When C on O's site next to C on O's site in alpha-quartz SiO2 in P3221 (charge -1, spin 1/2, about C1 symmetry, nucleus: O with 2 Si at 1.59 to 1.63 Å, 3.66 Å from the atom with the most spin) is calculated with DD-PBE0 on HSE06 geometries, the isotropic ¹⁷O hyperfine constant A_iso is -22.6 MHz, the oxygen-17 anisotropic hyperfine constant b, defined by A∥ = a + 2b is -1.63 MHz, the nuclear quadrupole coupling constant of ¹⁷O is -5.56 MHz and the spin density integrated over the atom's Voronoi cell is 0.015 electrons.

We ran HSE06 hybrid DFT on a pair made of a vacant oxygen site and nitrogen at the oxygen position in tetragonal HfSiO4 in I41/amd (charge +2, spin 1/2, about Cs symmetry, nucleus: O with 1 Si at 1.63 Å and 2 Hf at 2.13 to 2.28 Å, 2.9 Å from the atom with the most spin, mean of 2 alike) and found that its isotropic ¹⁷O hyperfine constant A_iso is -1.59 MHz, its oxygen-17 anisotropic hyperfine constant b, defined by A∥ = a + 2b is -2.08 MHz, its nuclear quadrupole coupling constant of ¹⁷O is -3.14 MHz, its EFG asymmetry parameter η is 0.76, its spin density integrated over the atom's Voronoi cell is 0.010 electrons and its p-projected spin magnetization within the atom's PAW sphere is 0.009 electrons.

We ran DD-PBE0 on HSE06 geometries on Si on Al's site next to a vacancy of O in alpha-Al2O3 in R-3c (charge 0, spin 1/2, about C1 symmetry, nucleus: O with 4 Al at 1.83 to 2.02 Å, 4.35 Å from the atom with the most spin) (remark: this charge is never the stable one) and found that its isotropic ¹⁷O hyperfine constant A_iso is -86.9 MHz, its oxygen-17 anisotropic hyperfine constant b, defined by A∥ = a + 2b is -7.85 MHz, its nuclear quadrupole coupling constant of ¹⁷O is 2.34 MHz and its spin density integrated over the atom's Voronoi cell is 0.057 electrons.

When an oxygen–indium divacancy in cubic In2O3 (charge 0, spin 1/2, on the In site with 6 O at a mean 2.19 Å, about C1 symmetry, nucleus: O with 3 In at 2.17 to 2.28 Å, with the most spin) is calculated with DD-PBE0 on HSE06 geometries (remark: this charge is never the stable one), the isotropic ¹⁷O hyperfine constant A_iso is -50.4 MHz, the oxygen-17 anisotropic hyperfine constant b, defined by A∥ = a + 2b is -131 MHz, the nuclear quadrupole coupling constant of ¹⁷O is -13.4 MHz and the spin density integrated over the atom's Voronoi cell is 0.899 electrons.

When a pair made of nitrogen at the oxygen position and nitrogen at the oxygen position in monoclinic Ga2O3 (charge -1, spin 1/2, on the O site with 3 Ga at a mean 1.87 Å and the O site with 3 Ga at a mean 1.87 Å, about C2h symmetry, nucleus: O with 3 Ga at 1.82 to 1.94 Å, 3.07 Å from the atom with the most spin, mean of 4 alike) is calculated with DD-PBE0 on HSE06 geometries (remark: this charge is never the stable one), the isotropic ¹⁷O hyperfine constant A_iso is 1.13 MHz, the oxygen-17 anisotropic hyperfine constant b, defined by A∥ = a + 2b is 0.10 MHz, the nuclear quadrupole coupling constant of ¹⁷O is 6.57 MHz and the spin density integrated over the atom's Voronoi cell is -0.001 electrons.

We ran HSE06 hybrid DFT on manganese at the hafnium position in monoclinic HfO2 (charge 0, spin 3/2, about C1 symmetry, nucleus: O with 1 Mn at 1.86 Å and 2 Hf at 2.08 to 2.09 Å, 1.86 Å from the atom with the most spin) and found that its isotropic ¹⁷O hyperfine constant A_iso is 0.93 MHz, its oxygen-17 anisotropic hyperfine constant b, defined by A∥ = a + 2b is 6.39 MHz, its nuclear quadrupole coupling constant of ¹⁷O is -5.57 MHz, its EFG asymmetry parameter η is 0.41, its spin density integrated over the atom's Voronoi cell is -0.052 electrons and its l = 0 projected spin population in the atom's PAW sphere is -0.001 electrons.

When a vacant germanium site in tetragonal GeO2 (charge -3, spin 1/2, about C1 symmetry, nucleus: O with 2 Ge at 1.91 to 1.92 Å, with the most spin) is calculated with DD-PBE0 on HSE06 geometries, the isotropic ¹⁷O hyperfine constant A_iso is -50.9 MHz, the oxygen-17 anisotropic hyperfine constant b, defined by A∥ = a + 2b is -133 MHz, the nuclear quadrupole coupling constant of ¹⁷O is -13.5 MHz and the spin density integrated over the atom's Voronoi cell is 0.893 electrons.

We ran r2SCAN on HSE06 geometries on aluminum at the zirconium position in monoclinic ZrO2 (charge +1, spin 1, about C1 symmetry, nucleus: O with 3 Zr at 2.03 to 2.21 Å, 2.73 Å from the atom with the most spin) (remark: a lower, rearranged state exists; in a test radical the isotropic part was over 25% off the all-electron value) and found that its isotropic ¹⁷O hyperfine constant A_iso is -6.91 MHz and its oxygen-17 anisotropic hyperfine constant b, defined by A∥ = a + 2b is -5.42 MHz.

When vanadium at the zinc position in ZnO (charge +2, spin 1/2, about Cs symmetry, nucleus: O with 1 V at 1.80 Å and 3 Zn at 2.10 to 2.17 Å, 1.8 Å from the atom with the most spin) is calculated with r2SCAN on HSE06 geometries (remark: in a test radical the isotropic part was over 25% off the all-electron value), the isotropic ¹⁷O hyperfine constant A_iso is 1.74 MHz and the oxygen-17 anisotropic hyperfine constant b, defined by A∥ = a + 2b is -5.09 MHz.

We ran DD-PBE0 on HSE06 geometries on Cu on Ti's site in rutile TiO2 in P42/mnm (charge +2, spin 5/2, about C1 symmetry, nucleus: O with 3 Ti at 1.91 to 2.03 Å, 3.51 Å from the atom with the most spin, mean of 2 alike) (remark: a lower, rearranged state exists) and found that its isotropic ¹⁷O hyperfine constant A_iso is -0.94 MHz, its oxygen-17 anisotropic hyperfine constant b, defined by A∥ = a + 2b is -1.13 MHz and its spin density integrated over the atom's Voronoi cell is 0.040 electrons.

When a pair made of a vacant zinc site and aluminum at the gallium position in monoclinic InGaZnO4 in P2/m (Ga and Zn ordered in rows, charge -1, spin 1/2, about C1 symmetry, nucleus: O with 3 In at 2.09 to 2.10 Å, 3.07 Å from the atom with the most spin) is calculated with PBEsol on HSE06 geometries (remark: this charge is never the stable one), the isotropic ¹⁷O hyperfine constant A_iso is -12.5 MHz, the oxygen-17 anisotropic hyperfine constant b, defined by A∥ = a + 2b is -18.7 MHz, the nuclear quadrupole coupling constant of ¹⁷O is 1.79 MHz and the spin density integrated over the atom's Voronoi cell is 0.124 electrons.

We ran PBEsol on HSE06 geometries on a vacancy of Sn in rutile SnO2 in P42/mnm (charge -1, spin 1/2, about C1 symmetry, nucleus: O with 1 O at 1.31 Å and 2 Sn at 2.25 to 2.26 Å, 1.31 Å from the atom with the most spin) (remark: the state is in doubt) and found that its isotropic ¹⁷O hyperfine constant A_iso is -19.9 MHz, its oxygen-17 anisotropic hyperfine constant b, defined by A∥ = a + 2b is -57.4 MHz, its nuclear quadrupole coupling constant of ¹⁷O is -12.8 MHz and its spin density integrated over the atom's Voronoi cell is 0.337 electrons.

We ran PBEsol on HSE06 geometries on a pair made of an oxygen interstitial defect and substitutional indium in Si (charge 0, spin 1/2, about Cs symmetry, nucleus: O with 2 Si at 1.62 to 1.64 Å, part of the defect, 1.62 Å from the atom with the most spin) and found that its isotropic ¹⁷O hyperfine constant A_iso is -24.1 MHz, its oxygen-17 anisotropic hyperfine constant b, defined by A∥ = a + 2b is -4.32 MHz, its nuclear quadrupole coupling constant of ¹⁷O is -4.76 MHz and its spin density integrated over the atom's Voronoi cell is 0.034 electrons.

When a pair made of a vacant oxygen site and carbon at the oxygen position in monoclinic HfZrO4 in Pc (polar orthorhombic phase, Hf and Zr in alternate (001) planes, charge +1, spin 1/2, on the O site with 2 Hf and 2 Zr at a mean 2.19 Å and the O site with 2 Hf and 2 Zr at a mean 2.19 Å, about C1 symmetry, nucleus: O with 2 Hf at 2.06 to 2.12 Å and 1 Zr at 2.11 Å, 2.83 Å from the atom with the most spin) is calculated with DD-PBE0 on HSE06 geometries (remark: this charge is never the stable one), the isotropic ¹⁷O hyperfine constant A_iso is -7.93 MHz, the oxygen-17 anisotropic hyperfine constant b, defined by A∥ = a + 2b is -4.39 MHz, the nuclear quadrupole coupling constant of ¹⁷O is 1.39 MHz and the spin density integrated over the atom's Voronoi cell is 0.027 electrons.

We ran HSE06 hybrid DFT on C on N's site next to a vacancy of O in Si2N2O in Cmc21 (charge +2, spin 1/2, about C1 symmetry, nucleus: O with 2 Si at 1.62 Å, 2.81 Å from the atom with the most spin) and found that its isotropic ¹⁷O hyperfine constant A_iso is -5.41 MHz, its oxygen-17 anisotropic hyperfine constant b, defined by A∥ = a + 2b is -3.48 MHz, its nuclear quadrupole coupling constant of ¹⁷O is -5.16 MHz, its EFG asymmetry parameter η is 0.14, its spin density integrated over the atom's Voronoi cell is 0.020 electrons and its l = 0 projected spin population in the atom's PAW sphere is 0.001 electrons.

We ran PBEsol on HSE06 geometries on a vacant strontium site in tetragonal SrTiO3 in I4/mcm (charge -1, spin 1/2, about C1 symmetry, nucleus: O with 2 Ti at 1.89 to 2.06 Å and 2 Sr at 2.64 to 2.74 Å, 2.71 Å from the atom with the most spin, mean of 2 alike) (remark: this charge is never the stable one; some of the distortion may be the host's own) and found that its isotropic ¹⁷O hyperfine constant A_iso is -3.87 MHz, its oxygen-17 anisotropic hyperfine constant b, defined by A∥ = a + 2b is -9.32 MHz, its nuclear quadrupole coupling constant of ¹⁷O is -1.05 MHz and its spin density integrated over the atom's Voronoi cell is 0.060 electrons.